Computed values

| compound | space group | case | observed | theory | remark | ΔH$_{f}$ [eV atom⁻¹] |
|---|---|---|---|---|---|---|
| W3Ir | Pm-3n | - | - | DFT-PBEsol | - | -0.03 |
| AgReO4 | I41cd | - | AgReO4 (I41/a): formation enthalpy -176 kcal/mol (298 K) | r2SCAN+D3(BJ) | - | -1.39 |
| TaSiNi$_{12}$Ga$_{2}$ | I4/mmm | - | - | MACE-MPA-0 (machine-learned potential) | - | -0.35 |
| VNbCl$_{6}$ | Fm$\bar{3}$m | - | - | DFT-PBEsol | - | -1.14 |
| Ta4IrZn3 | Pmmm | - | - | DFT-r2SCAN | - | -0.18 |
| Ta2SnTe4 | Imm2 | - | - | rev-vdW-DF2 | doubtful: it includes the strain energy of another functional's geometry | -0.21 |
| InMgRbTe$_{2}$ | Cmme | - | - | DFT-PBEsol | - | -0.57 |
| B$_{2}$Al$_{4}$Sb$_{3}$As$_{3}$ | P3m1 | - | - | optPBE-vdW | - | -0.07 |
| AlZn$_{2}$V$_{5}$ | I4/mmm | - | - | RPA@r2SCAN | - | -0.08 |
| Co$_{3}$Si | Pm$\bar{3}$m | - | - | rev-vdW-DF2 | - | -0.28 |
| SrTiV2O8 | P-3m1 | started as P-3 | - | DFT-r2SCAN | - | -2.98 |
| Ga$_{2}$Ir$_{4}$Ba$_{4}$SiGe | I4mm | - | - | PET-OMat-S (machine-learned potential) | - | -0.55 |